First-principles data

monoclinic niobium nickel antimonide (Nb3Ni5Sb5) (C2, no. 5), neutral native niobium interstitial, 26-atom cell, chemical potentials of the pure elements by PET-OMat-S (machine-learned potential) => formation energy E_f 0.16 eV
LaCoGe (P4/nmm), neutral Ge interstitial, 24-atom cell, from the pure elements by DFT (PBEsol) => formation energy E_f 1.83 eV